MnZrO3 [R-3] (-1.6% uniaxial strain along [1-100]) was studied in PBEsol (remark: doubtful), where its hole mass (harmonic mean over directions) equals 5.046 m_e.